Computed values

Formula	Case	Theory	Remark	Result
an O vacancy with added NH near the interface of monoclinic HfO2(001) on amorphous SiO2	2.0 Å into the amorphous SiO2 from interface 1	DFT-HSE06	one site in one model; a nearby site is lower; a lower state of another sort isn't counted; not checked against measurements	binding energy (positive if bound) relative to a free NH radical (charge 0 before and after) 6.41 eV; binding energy (positive if bound) relative to a free NH radical (Fermi level at the CBM of monoclinic HfO2) 6.41 eV
O vacancy with added NH near the a-Al2O3/a-SiO2 interface	0.6 Å from interface 1 on the amorphous Al2O3 side	HISS	one site in one model; a lower structure may be missing; not checked against measurements	binding energy (positive if bound) relative to a free NH radical (charge +2 before and after) 1.91 eV; binding energy (positive if bound) relative to a free NH radical (Fermi level at the VBM of amorphous Al2O3) 1.91 eV; binding energy (positive if bound) relative to a free NH radical (Fermi level at mid-gap of amorphous Al2O3) 5.90 eV
O vacancy with added NH near the a-Al2O3/a-InGaZnO4 interface	0.4 Å from interface 2 on the amorphous Al2O3 side	DFT-HSE06	one site in one model; includes a wider rearrangement of the stack; a lower state of another sort isn't counted; an unsure charge correction; a lower structure may be missing; the passivant doesn't stay bonded at the defect; not checked against measurements	binding energy (positive if bound) relative to a free NH radical (Fermi level at the VBM of amorphous InGaZnO4) 9.22 eV; binding energy (positive if bound) relative to a free NH radical (Fermi level at mid-gap of amorphous InGaZnO4) 4.23 eV
an O vacancy with added NH near the interface of orthorhombic Hf0.5Zr0.5O2(100) on amorphous Al2O3	0.0 Å into the amorphous Al2O3 from interface 1	DFT-r2SCAN	one site in one model; not checked against measurements	binding energy (positive if bound) relative to a free NH radical (charge 0 before and after) 6.71 eV; binding energy (positive if bound) relative to a free NH radical (Fermi level at the CBM of orthorhombic Hf0.5Zr0.5O2) 6.71 eV
O vacancy with added NH near the a-HfO2/a-InGa3Zn2O8 interface	0.2 Å from interface 1 on the amorphous HfO2 side	DFT-r2SCAN	one site in one model; includes a wider rearrangement of the stack; a lower structure may be missing; the passivant doesn't stay bonded at the defect; not checked against measurements	binding energy (positive if bound) relative to a free NH radical (Fermi level at the VBM of amorphous InGa3Zn2O8) 7.52 eV
an O vacancy with added NH near the interface of HfO2/SiO2 on Si(001) (model 2)	0.0 Å into the Si from interface 1, the upper (001) face of Si against SiO2	DFT-r2SCAN	one site in one model; not checked against measurements	binding energy (positive if bound) relative to a free NH radical (charge 0 before and after) 5.65 eV; binding energy (positive if bound) relative to a free NH radical (Fermi level at the VBM of Si) 5.65 eV; binding energy (positive if bound) relative to a free NH radical (Fermi level at mid-gap of Si) 5.65 eV; binding energy (positive if bound) relative to a free NH radical (Fermi level at the CBM of Si) 5.65 eV
O vacancy with added NH near the interface of Al2O3 on Al0.25Ga0.75N(0001)	Al0.25Ga0.75N(0001)/a-Al2O3, Ga face, interface 1, distance 0.8 Å into a-Al2O3	HISS	one site in one model; a nearby site is lower; a lower state of another sort isn't counted; a lower structure may be missing; not checked against measurements	binding energy (positive if bound) relative to a free NH radical (charge +2 before and after) 2.33 eV; binding energy (positive if bound) relative to a free NH radical (Fermi level at the VBM of Al0.25Ga0.75N) 2.33 eV; binding energy (positive if bound) relative to a free NH radical (Fermi level at mid-gap of Al0.25Ga0.75N) 4.93 eV
an O vacancy with added NH near the interface of SiO2 on Si(001) (model 2)	5.2 Å into the amorphous SiO2 from interface 1	HISS	one site in one model; not checked against measurements	binding energy (positive if bound) relative to a free NH radical (charge 0 before and after) 7.00 eV; binding energy (positive if bound) relative to a free NH radical (Fermi level at the VBM of Si) 7.00 eV; binding energy (positive if bound) relative to a free NH radical (Fermi level at mid-gap of Si) 7.00 eV; binding energy (positive if bound) relative to a free NH radical (Fermi level at the CBM of Si) 7.00 eV
an O vacancy with added NH near the interface of nitrided SiO2 on the polar faces of 4H-SiC	0.9 Å into the amorphous SiO2 from interface 1, the Si face, (0001), of 4H-SiC against nitrided SiO2	DFT-HSE06	one site in one model; the passivant doesn't stay bonded at the defect; includes a wider rearrangement of the stack; not checked against measurements	binding energy (positive if bound) relative to a free NH radical (charge 0 before and after) 6.46 eV; binding energy (positive if bound) relative to a free NH radical (Fermi level at mid-gap of 4H-SiC) 6.46 eV; binding energy (positive if bound) relative to a free NH radical (Fermi level at the CBM of 4H-SiC) 6.46 eV